DFT results

At the HSE06 level, the N_i–N_i complex in gallium nitride (charge +1, spin 1/2, about C1 symmetry, nucleus: Ga with 4 N at 1.93 to 1.95 Å, 2.85 Å from the atom with the most spin) (remark: the isotropic part lacks core polarization) shows a principal ⁶⁹Ga hyperfine value (smallest in size) of 76.5 MHz, a principal ⁶⁹Ga hyperfine value (middle in size) of 77.2 MHz and a principal ⁶⁹Ga hyperfine value (largest in size) of 96.8 MHz.